[ωB97M-V//r2SCAN+rVV10] GeH4 adsorbed on amorphous InGaZnO4 with 6.9 OH per nm², coverage 0.86 per nm², intact (remark: not checked against measurements; one small patch, and a learned potential made the glass; the surface is metastable, as it has a lower form): adsorbate binding energy Eb (more negative = stronger binding) = -0.39 eV
[rev-vdW-DF2] MoH on tetragonal MoSi2(112) with Si termination: nearest-neighbour Mo_ads–Si_surf distance = 2.40 Å, shortest Mo(adsorbate)–Mo(surface) bond length = 3.17 Å, nearest-neighbour H_ads–Si_surf distance = 1.75 Å, d(Mo–H) in the adsorbate = 1.90 Å
[r2SCAN-D4//ωB97X-D3(BJ)] the gas-phase dissociative ionization e⁻ + SnMe(vinyl) → SnMe⁺ + C2H3 + 2 e⁻ (remark: not checked against measurements): thermodynamic threshold energy at 0 K = 9.44 eV
[r2SCAN on r2SCAN+rVV10 geometries] pristine Rh(111), Ru atom (in C5H5Ru; bonded to 5 C, and to 3 Rh of the surface) of the adsorbed product of the step RuCp2 → Ru(C5H5)* + C5H5*, θ = 1.01 nm⁻² (remark: the product may have lower forms): initial-state Bader charge of Ru (no core hole) = 0.37 e, final-state partial charge on Ru from Bader analysis, including the charge of the core hole = 0.06 e, increase in the adsorbate's Bader electron population with the core hole (an overestimate of the charge transfer) = 1.17
[PBE0-D3(BJ)/SMD//B3LYP-D4] hydrolytic Si–N scission mediated by aqueous HF in a Si(NH2)3-NHSiH3 cluster representing silicon nitride, plus 3 explicit H2O, etchant conc. 1 M, proceeding associatively (remark: this method missed its lab check; in ωB97M-V/SMD it lies below a neighboring minimum, so is no barrier from that side): relative Gibbs energy of TS2 (2 H transfers, 25 °C, separated reactants = 0) = 9.6 kJ/mol
[scalar-relativistic Hartree-Fock] isolated neutral Zn–Br atom pair, lowest-energy state found, zero impact parameter, as a function of c.m. collision energy (remark: not checked against measurements): distance of closest approach r0 at E = 1 eV = 1.826 Å, distance of closest approach r0 at E = 3 eV = 1.719 Å, distance of closest approach r0 at E = 10 eV = 1.526 Å, distance of closest approach r0 at E = 30 eV = 1.293 Å, distance of closest approach r0 at E = 100 eV = 1.021 Å, distance of closest approach r0 at E = 300 eV = 0.804 Å
[r2SCAN + harmonic transition-state theory] dangling orbital on arsenic back-bonded to two Ga atoms close to where Al2O3 meets the As-terminated (001) face of GaAs, 0.7 Å into the GaAs from interface 1, the upper As-terminated (001) face of GaAs against Al2O3, total charge 0, reaction: As-H → bare As + H in a nearby bond (remark: one path at one site in one model; the bonds that change differ from those named; only H's modes are counted; no tunnelling; not checked against measurements): forward kinetic isotope effect, kH/kD, at 125 °C = 2.4, forward kinetic isotope effect, kH/kD, at 400 °C = 1.8, reverse H/D kinetic isotope effect at 125 °C = 2.6, reverse H/D kinetic isotope effect at 400 °C = 1.9
[r2SCAN meta-GGA] a-InGaO (In:Ga = 1:2), In atom (bonded to 6 O; 3.96 Å from the defect) at an O vacancy (charge 0; the missing O was bonded to 1 In and 2 Ga; nearest metals Ga at 1.6 Å, Ga at 1.8 Å, In at 2.2 Å, Ga at 3.2 Å and Ga at 3.5 Å) (remark: not checked against measurements; a learned potential made the glass; with the core hole its sign may differ): initial-state indium 1s core-electron binding energy minus its mean value in the film without defects = -0.29 eV, defect-induced initial-state shift in the In 1s binding energy of the same atom = -0.10 eV
[RPBE on r2SCAN geometries] Ir (Fm-3m), Ag migration by the vacancy mechanism, on Ir's site, paired with a vacancy of Ir (remark: not checked against measurements): migration energy for three-dimensional diffusion = 2.37 eV, highest transition-state energy among the impurity hops, referenced to the ground-state impurity–vacancy complex = 0.97 eV, solute–vacancy binding energy (positive = attractive) = 0.18 eV
[r2SCAN+rVV10] hexafluorobutadiene adsorbed on Si(100)-(2×1), with one OH and one H on each dimer, and every OH on the same side of the row, coverage 0.85 per nm², intact (remark: at best metastable, as a reacted form is lower in r2SCAN+rVV10): shortest adsorbate-surface F(ads)···H(surf) contact (non-bonded) = 2.24 Å, largest change in C-F bond length on adsorption = 0.013 Å
[harmonic transition-state theory on RPBE//rev-vdW-DF2] the reaction cyclo[CCCH2CHCHCHCHCH]* → cyclo[CCCHCHCHCHCHCH]* + H* on Si-terminated IrSi(011) (axes b < a < c) (remark: the barrier may be far too high, as the path may not begin at the reactant's lowest pose): base-10 logarithm of the forward reaction rate constant in s⁻¹ at 200 °C = 1.2, base-10 logarithm of the forward reaction rate constant in s⁻¹ at 300 °C = 3.4, base-10 logarithm of the forward reaction rate constant in s⁻¹ at 400 °C = 5.0, log10(k_rev/s⁻¹) at 300 °C, per site at unit coverages = 9.5
[harmonic transition-state theory on optB88-vdW//rev-vdW-DF2] the reaction SiCl3N(C(CH3)(NCH(CH3)2))(CH(CH3)2)* → iPr-amd* + SiCl3* on Co/Si-terminated CoSi(100), iPr-amd: N,N'-diisopropylacetamidinate (remark: the same calculation in rev-vdW-DF2 missed its lab check on barriers; a lower, chelated state may have been missed; only an estimate, as no saddle converged; further bonds break past the saddle): base-10 logarithm of the forward reaction rate constant in s⁻¹ at 200 °C = 2.4, base-10 logarithm of the forward reaction rate constant in s⁻¹ at 300 °C = 3.9, base-10 logarithm of the forward reaction rate constant in s⁻¹ at 400 °C = 5.0
[PBEsol on r2SCAN geometries] amorphous TiB2 with one Ti atom replaced by Ir, averaged over the different sites (remark: not checked against measurements; a learned potential made the glass; sites were chosen for an easy hop of the host's atom): hopping barrier to a neighbouring vacant Ti site = 1.34 eV
[r2SCAN+rVV10] 6-atom silver nucleus on α-cristobalite SiO2(101) bearing 4.9 single (non-geminal) silanols per nm², unreacted adsorbed state (remark: this method missed its lab check; the flat form isn't level): energy of the heaped or upright form less the flat-lying form = -0.02 eV
[r2SCAN+rVV10] HfO2(-111) (monoclinic, hydroxylated, terminal OH 2.3/nm², bridging OH 2.3/nm²), band of the bend of OH bonded to two Hf (the higher in wavenumber of 2 such; one mode per cell) at the reacting site before the step O-H* + SiMe2(NMe2)2 → O-SiMe2(NMe2)* + HNMe2, slab model with a cell area of 1.3 nm² (remark: not checked against measurements): infrared intensity I⊥ (per cell, field perpendicular to the surface plane) = 0.4 km/mol
[HSE06-D3(BJ)//r2SCAN+rVV10] LaF3 (bulk) (P-3c1), etch reaction LaF3(s) + 2 HI(g) → LaFI2(g) + 2 HF(g) (remark: only r2SCAN+rVV10 has a lab check's verdict): overall reaction energy per atom removed = 4.27 eV